[r2SCAN+D3(BJ)] ZnN6 (P21/c), -0.75% uniaxial strain along [010]: softest optical mode frequency at q = 0 (negative if unstable) = 34.12 cm^-1
[MACE-MPA-0 (machine-learned potential)] CrFe2Rh (I4/mmm): softest optical mode frequency at q = 0 (negative if unstable) = 150.9 cm^-1
[HSE06] YNi4Ge (Cmmm): softest optical mode frequency at q = 0 (negative if unstable) = 99.13 cm^-1
[PBEsol] TaTiGeSi3 (C2): softest optical mode frequency at q = 0 (negative if unstable) = 134.9 cm^-1, electron-phonon interaction constant lambda = 0.206, electronic mean free path at T = 300 K = 18.57 nm
[optB88-vdW] Li2BaCaP2 (P-3m1): softest optical mode frequency at q = 0 (negative if unstable) = 85.52 cm^-1
[r2SCAN] Y2Co2CSi2 (C2/m), external pressure of 1.5 GPa: softest optical mode frequency at q = 0 (negative if unstable) = 154.4 cm^-1
[PET-OMAD-S (machine-learned potential)] Hf3Al2B4 (R32), uniaxial strain ε = -0.8% along [1-100]: softest optical mode frequency at q = 0 (negative if unstable) = 110.0 cm^-1
[r2SCAN] B20 CoSi, [111] axis strained by +3%, remaining dimensions unchanged: softest optical mode frequency at q = 0 (negative if unstable) = 184.4 cm^-1
[PBEsol] KZn4P2As (P4/mmm), cell parameters taken from RbZn4P2As: softest optical mode frequency at q = 0 (negative if unstable) = -38.95 cm^-1
[PBEsol] Rb2MnF5Br (I4mm): softest optical mode frequency at q = 0 (negative if unstable) = -25.95 cm^-1
[r2SCAN] Ti2IrN (R-3m): softest optical mode frequency at q = 0 (negative if unstable) = 114.0 cm^-1, e-ph resistivity at 300 K (I ∥ ab) = 20.94 μΩ-cm, phonon-induced electrical resistivity in the c direction at 300 K = 68.02 μΩ-cm, electron-phonon interaction constant lambda = 0.698, electronic mean free path at T = 300 K = 3.329 nm
[EAM (force field)] Ti2WCu (Fm-3m): softest optical mode frequency at q = 0 (negative if unstable) = 177.4 cm^-1
[r2SCAN] Li2HgBr2I2 (P1): softest optical mode frequency at q = 0 (negative if unstable) = 31.94 cm^-1
[PBEsol] Ta4VCN4 (P3m1): softest optical mode frequency at q = 0 (negative if unstable) = 83.01 cm^-1, e-ph resistivity at 300 K (I ∥ ab) = 19.04 μΩ-cm, electron-phonon interaction constant lambda = 0.238, electronic mean free path at T = 300 K = 7.192 nm
[PBEsol] ordered Cd0.6Hg0.4S0.2Te0.8 (R3m): softest optical mode frequency at q = 0 (negative if unstable) = 16.39 cm^-1
[r2SCAN] Ni5Sn (Cmmm): softest optical mode frequency at q = 0 (negative if unstable) = 137.2 cm^-1
[r2SCAN] GaAl2P3 (C222): softest optical mode frequency at q = 0 (negative if unstable) = 111.5 cm^-1, orientation-averaged phonon thermal conductivity at 300 K = 39.22 W/m·K, average κL at 300 K (isotopically pure) = 40.09 W/m·K
[PET-OMat-S (machine-learned potential)] La2Cu (R-3m): softest optical mode frequency at q = 0 (negative if unstable) = 52.91 cm^-1
[HSE06] InAl3N3P (P3m1): softest optical mode frequency at q = 0 (negative if unstable) = 91.53 cm^-1
[HSE12s] Ti2Ag (I4/mmm), uniaxial strain ε = -1.5% along [001]: softest optical mode frequency at q = 0 (negative if unstable) = 132.8 cm^-1
[HSE06] V4CN (P-3m1): softest optical mode frequency at q = 0 (negative if unstable) = 96.91 cm^-1
[r2SCAN+D3(BJ)] 1T-TaTe2 (P-3m1): softest optical mode frequency at q = 0 (negative if unstable) = 115.2 cm^-1
[MEAM (force field)] Cu3Au-type PtCu3, [110] axis strained by +3%, remaining dimensions unchanged: softest optical mode frequency at q = 0 (negative if unstable) = 95.79 cm^-1
[r2SCAN] Ba2LaZrO6 (C2/m), uniaxial strain ε = -1.6% along [010]: softest optical mode frequency at q = 0 (negative if unstable) = 71.69 cm^-1
[PBEsol] Sr4SbTe2Cl (I4/mmm), -2.4% biaxial strain in the (100) plane: softest optical mode frequency at q = 0 (negative if unstable) = 32.70 cm^-1
[WC] KCaBr3 (Cmcm), -2.25% biaxial strain in the (001) plane: softest optical mode frequency at q = 0 (negative if unstable) = 40.55 cm^-1
[SevenNet-0 (machine-learned potential)] C49 TiSi2, ε_biax = -1% in the (100) plane: softest optical mode frequency at q = 0 (negative if unstable) = 101.1 cm^-1
[HSE06] ordered ZrTa0.5Nb0.5O4F (P2), ε_biax = +0.75% in the (001) plane: softest optical mode frequency at q = 0 (negative if unstable) = 101.1 cm^-1
[PBEsol] Cu3AgIn (Cm), external pressure of 5 GPa: softest optical mode frequency at q = 0 (negative if unstable) = 102.9 cm^-1
[rVV10] In2SnF4 (I4/mmm): softest optical mode frequency at q = 0 (negative if unstable) = 42.33 cm^-1
[HISS] R-Nb2O5, uniaxial strain ε = -1% along [001]: softest optical mode frequency at q = 0 (negative if unstable) = 128.8 cm^-1
[PBEsol] delafossite PtCoO2, (10-10) biaxial strain, ε∥ = +3%, ε⊥ = 0: softest optical mode frequency at q = 0 (negative if unstable) = 153.1 cm^-1